{"compound": "TiTa4NbC6 (titanium tantalum niobium carbide)", "space_group": "Cm", "method": "GGA-PBE", "formation energy [eV per atom]": -0.7}
{"compound": "CuPt-ordered InGaSb2", "space_group": "R3m", "method": "revPBE+D3(BJ)", "remark": "doubtful: it includes the strain energy of another functional's geometry", "formation energy [eV per atom]": 0.0}
{"compound": "SbBN2", "space_group": "P-62m", "method": "DFT-LDA", "formation energy [eV per atom]": 0.2}
{"compound": "NbMo2ReS8 (niobium molybdenum rhenium sulfide)", "space_group": "P-6m2", "system": "(0001) plane strained biaxially by +1.6%, remaining dimensions unchanged", "method": "PBE+D3(BJ)", "mean distance to the nearest neighbour [Å]": 2.423, "shortest distance from S to its first shell of neighbours [Å]": 2.390, "longest distance from S to its first shell of neighbours [Å]": 2.455}
{"compound": "In4P3As", "space_group": "I-42m", "method": "PET-OMAD-S (machine-learned potential)", "formation energy [eV per atom]": -0.2}
{"compound": "Cd2Al3InSe8 (cadmium aluminum indium selenide)", "space_group": "C2", "method": "mBJ", "hole mass (harmonic mean over directions) [m_e]": 0.533}
{"compound": "HfVNb2N4", "space_group": "Pmm2", "method": "SCAN", "calculated band gap [eV]": 0.0}
{"compound": "Zr3TiSiAl3", "space_group": "Pm", "method": "GGA-PBE", "formation energy [eV per atom]": -0.4}
{"compound": "Al2PAs", "space_group": "R3m", "system": "+1.5% biaxial strain in the (0001) plane, other dimensions held", "method": "GGA-PBE", "energy relative to the unstrained cell [meV/atom]": 5.485, "mean in-plane stress, positive in tension [GPa]": 2.614}
{"compound": "Fe-Pt-Pd-Ni compound FePtPdNi", "space_group": "Pmmm", "system": "(010) plane strained biaxially by -4.5%, remaining dimensions unchanged", "method": "GGA-PBE", "density of states within about 0.2 eV of the Fermi level [states/eV per atom]": 0.822, "mean Fermi velocity [10⁵ m/s]": 3.373, "spin polarisation near the Fermi level [%]": -49.68, "largest spin moment on one atom [μB]": 2.997}
{"compound": "PtPdSe2S2", "system": "2D sheet, uniaxially strained by +0.5% along a shortest lattice vector", "method": "HSE06@PBE", "remark": "doubtful", "electron affinity [eV]": 4.3}
{"compound": "Fe3NiB2 (iron nickel boride)", "space_group": "Fmm2", "system": "-2% (001) biaxial strain", "method": "GGA-PBEsol", "net magnetic moment [μB per atom]": 0.8}